Within DD-RSH-CAM, a H interstitial defect (H<sub>i</sub>) in α-trilithium borate is found to have a transition level ε(+/-) measured from the VBM of 5.99 eV and a transition level ε(+/-) measured down from the CBM of 4.02 eV.